alpha-GaN, germanium–vacancy complex (Ge<sub>Ga</sub>–V<sub>Ga</sub>), charge +1, spin 3/2, about C1 symmetry, nucleus: Ga with 4 N at 1.93 to 1.94 Å, 1.93 Å from the atom with the most spin by HSE06 (remark: the ground state is unsure) → quadrupole coupling eQVzz/h of ⁶⁹Ga 9.93 MHz, field-gradient asymmetry η 0.47, net spin on the atom (in its Voronoi cell) -0.004 electrons, net s spin on the atom (in its PAW sphere) -0.006 electrons, net p spin on the atom (in its PAW sphere) -0.011 electrons, net d spin on the atom (in its PAW sphere) 0.010 electrons